{"formula": "Cu2CdGeTeS3", "sg": "Cm, #8", "xc": "r2SCAN shifted to the HSE06 gap", "refractive index at long wavelengths": 2.89, "electronic permittivity": 8.35, "refractive index at 589 nm": 3.26, "birefringence at long wavelengths": 0.171, "birefringence at 589 nm": 0.316, "onset of direct absorption at 1 per μm [eV]": 1.30}
{"formula": "Ag3BiO4", "sg": "P-43n, #218", "xc": "r2SCAN", "interband ε2 (0.5 eV)": 30, "interband ε2 (0.75 eV)": 13, "interband ε2 (1 eV)": 5.1, "interband ε2 (1.25 eV)": 0.81, "interband ε2 (1.5 eV)": 1.5, "interband ε2 (2 eV)": 2.0}
{"formula": "LuGaSe2", "sg": "R-3m, #166", "xc": "r2SCAN+rVV10", "mean Bader basin volume (Lu) [Å³]": 14.6, "mean Bader basin volume (Ga) [Å³]": 22.0, "mean Bader basin volume (Se) [Å³]": 31.7}
{"formula": "Pt3Zn10", "sg": "Cm, #8", "xc": "r2SCAN", "electrons per atom (filled shells, Pt 5d)": 9.4, "band centre from the Fermi level (filled shells, Pt 5d) [eV]": -3.73, "electrons per atom (filled shells, Zn 3d)": 10, "band centre from the Fermi level (filled shells, Zn 3d) [eV]": -7.66}
{"formula": "MnNbVSe4", "sg": "Cm", "xc": "HSE06", "theoretical least direct gap [eV]": 0.66}
{"formula": "MgAu2Zn2Ga2", "sg": "C2/m, #12", "xc": "r2SCAN", "interband ε2 (3 eV)": 12, "interband ε2 (5 eV)": 3.5}
{"formula": "rocksalt CaO", "sg": "Fm-3m, #225", "xc": "r2SCAN shifted to the HSE06 gap", "refractive index at long wavelengths": 1.82, "electronic permittivity": 3.30, "refractive index at 589 nm": 1.84, "Abbe number": 43, "onset of direct absorption at 1 per μm [eV]": 5.73, "theoretical onset above band gap [eV]": 0.42, "measured": "refractive index = 1.84 (lime, cubic, at 589 nm), electronic permittivity = 3.28 (square of refractive index)"}
{"formula": "Bi6MgNb3O18", "sg": "P1, #1", "xc": "r2SCAN", "magnetisation [T]": 0.030}
{"formula": "LaSn2Ge", "sg": "P4/mmm, #123", "xc": "r2SCAN", "resistivity times mean free path along worst axis [×10⁻¹⁶ Ω m²]": 11.2}
{"formula": "Ta2Nb3Au", "sg": "P4/mmm, #123", "xc": "r2SCAN", "mean Bader charge (Ta) [e]": 0.00, "mean Bader charge (Nb) [e]": 0.44, "mean Bader charge (Au) [e]": -1.33}
{"formula": "YAg2GeSe4", "sg": "Cm", "xc": "r2SCAN", "electrons per atom (filled shells, Se 4p)": 4.7, "band centre from the Fermi level (filled shells, Se 4p) [eV]": -2.85}
{"formula": "Cu6TeSe2", "sg": "C2/c", "xc": "r2SCAN", "formation energy [eV/atom]": -0.04}
{"formula": "TlBa2YS5", "sg": "Cmc2_1, #36", "xc": "r2SCAN+rVV10", "electrons per atom (filled shells, Tl 6s)": 1.2, "band centre from the valence band top (filled shells, Tl 6s) [eV]": -6.34, "electrons per atom (filled shells, Tl 6p)": 1.5, "electrons per atom (filled shells, Ba 5p)": 6.0, "band centre from the valence band top (filled shells, Ba 5p) [eV]": -11.62, "electrons per atom (filled shells, Y 4d)": 1.8}
{"formula": "RbHgClF2", "sg": "P4/mmm, #123", "xc": "r2SCAN", "hole mass (in the ab plane) [m_e]": 1.4, "hole mass (along c) [m_e]": 0.34}
{"formula": "Sc2NiAg", "sg": "Fm-3m, #225", "xc": "r2SCAN", "plasma frequency [eV]": 5.58, "rms Fermi velocity [×10⁵ m/s]": 5.37, "resistivity times mean free path [×10⁻¹⁶ Ω m²]": 8.67}
{"formula": "Ba2UO2(PO4)2", "sg": "P-1", "xc": "r2SCAN", "mean Bader basin volume (Ba) [Å³]": 25.0, "mean Bader basin volume (U) [Å³]": 14.6, "mean Bader basin volume (P) [Å³]": 2.9, "mean Bader basin volume (O) [Å³]": 16.3}
{"formula": "Ba2Zn2AsPO", "sg": "Cm", "xc": "r2SCAN", "electron density of states mass [m_e]": 0.43, "effective density of conduction states at 300 K [per cm³]": 7.2e+18, "distance to the next conduction band [eV]": 1.09, "hole mass [m_e]": 0.63, "hole density of states mass [m_e]": 1.5, "effective density of valence states at 300 K [per cm³]": 4.8e+19}
{"formula": "RbNp2Cl8", "sg": "P-1", "xc": "r2SCAN+U", "field gradient Vzz (Rb) [×10²¹ V/m²]": -1.83, "field gradient's asymmetry (Rb)": 0.25, "quadrupole coupling size (Rb) [MHz]": 5.92, "highest NQR line (Rb) [MHz]": 2.99}
{"formula": "VNICl3", "sg": "P-1, #2", "xc": "r2SCAN+U+rVV10", "quadrupole coupling size (N) [MHz]": 0.869, "highest NQR line (N) [MHz]": 0.718, "field gradient Vzz (I) [×10²¹ V/m²]": 152, "field gradient's asymmetry (I)": 0.02, "quadrupole coupling size (I) [MHz]": 2536, "highest NQR line (I) [MHz]": 761}
{"formula": "LaMgPd", "sg": "Pnma, #62", "xc": "r2SCAN", "elastic constant (C44) [GPa]": 25.7, "elastic constant (C55) [GPa]": 20.3, "elastic constant (C66) [GPa]": 22.1}
{"formula": "Fr2Cl13", "sg": "P-1", "xc": "r2SCAN+rVV10", "volume [Å³/atom]": 32.2}
{"formula": "Sr4GeTeBr2", "sg": "P2/m, #10", "xc": "r2SCAN+rVV10", "electron density of states mass [m_e]": 0.50, "effective density of conduction states at 300 K [per cm³]": 8.8e+18, "distance to the next conduction band [eV]": 0.03, "hole mass [m_e]": 0.74, "hole density of states mass [m_e]": 1.9, "effective density of valence states at 300 K [per cm³]": 6.8e+19}
{"formula": "ordered In0.125Al0.875N", "sg": "Cm, #8", "xc": "r2SCAN", "distance to the next valence band [eV]": 0.00}
{"formula": "Li2AgSb", "sg": "F-43m", "xc": "r2SCAN", "gap slope with pressure [meV/GPa]": 75.8, "theoretical gap slope with log volume [eV]": -3.82, "theoretical least direct gap slope with log volume [eV]": -3.82, "hydrostatic bulk modulus [GPa]": 50.4}
{"formula": "Hf3Pd4Sb4", "sg": "Pm, #6", "xc": "HSE06", "theoretical band gap [eV]": 0.00}
{"formula": "Sc6PSe5", "sg": "C2/m, #12", "xc": "r2SCAN", "width of hyperbolic range [eV]": 0.10, "mean interband ε2 from 800 to 2500 nm": 34}
{"formula": "TiRhIn", "sg": "P-62m, #189", "xc": "r2SCAN", "electrons per atom (filled shells, Ti 3d)": 2.8, "band centre from the Fermi level (filled shells, Ti 3d) [eV]": -1.71, "electrons per atom (filled shells, Rh 4d)": 8.3, "band centre from the Fermi level (filled shells, Rh 4d) [eV]": -2.68, "electrons per atom (filled shells, In 5s)": 1.1, "band centre from the Fermi level (filled shells, In 5s) [eV]": -6.40}
{"formula": "CsKRe2O8", "sg": "R-3m", "xc": "r2SCAN", "electron density of states mass [m_e]": 13, "effective density of conduction states at 300 K [per cm³]": 1.1e+21, "distance to the next conduction band [eV]": 0.00, "hole mass [m_e]": 5.5, "hole density of states mass [m_e]": 11, "effective density of valence states at 300 K [per cm³]": 9.2e+20}
{"formula": "MgIrSn4", "sg": "I4/mcm, #140", "xc": "r2SCAN", "formation energy [eV/atom]": -0.14}
{"formula": "V2Ni6Pd", "sg": "C2/m, #12", "xc": "r2SCAN", "states at the Fermi level [per eV per atom]": 0.82}
{"formula": "TiTaAlC", "sg": "P6_3mc, #186", "xc": "r2SCAN", "permittivity at 633 nm (ε1)": 3.0, "permittivity at 633 nm (ε2)": 15}
{"formula": "Rb2Na2PuSe4", "sg": "C2/m, #12", "xc": "r2SCAN+rVV10 shifted to the HSE06 gap", "theoretical onset above band gap [eV]": 0.01, "onset of direct absorption at 10 per μm [eV]": 1.74, "direct absorption at 589 nm [per μm]": 14, "efficiency of an ideal solar cell 0.5 μm thick by direct absorption [%]": 32.2}